{"formula": "low-density amorphous InGaZnO4 (5.53 g/cm³)", "case": "In atom (neighbours O at 2.13, 2.17, 2.17, 2.21 and 2.35 Å; nearest metal Zn at 3.06 Å; 2.86 Å from the defect) at interstitial H (charge +1; as a hydroxyl; nearest metals In at 2.6 Å, In at 2.6 Å, In at 2.7 Å, Ga at 2.8 Å and Ga at 2.8 Å)", "xc": "r2SCAN", "remark": "not checked against measurements; a learned potential made the glass; includes a lasting rearrangement of the glass; without the cell's charged background, about 0.2 eV higher per unit of positive charge; with the core hole its sign may differ", "initial-state In 1s binding-energy shift (relative to its element's mean in the defect-free film) [eV]": 0.83, "initial-state In 1s binding-energy shift (relative to the same atom without the defect) [eV]": 0.43}
{"formula": "methylated amorphous SiO2 with 2.8 Si-CH3/nm² and 1.4 OH/nm² (model of SiOCH)", "case": "reaction O-H* + BuCHCH2 → O-(BuCHCH2·H)* (BuCHCH2 = 1-hexene), 1.45 nm² surface unit cell, gas-phase pressure of 10 Pa", "xc": "transition-state theory on rev-vdW-DF2//r2SCAN+rVV10", "remark": "this method missed its lab check on sticking probabilities; one patch of a glass that a learned potential made; the slab may have a lower form", "Arrhenius activation energy of the reaction from the adsorbed state (250 °C) [eV]": 1.65, "log10 of the rate constant of the reaction from the adsorbed state in s⁻¹ (250 °C)": -4.3, "log10 of the reverse rate constant in s⁻¹ (250 °C)": -5.7, "log10 of the reaction probability per collision (250 °C)": -16.4}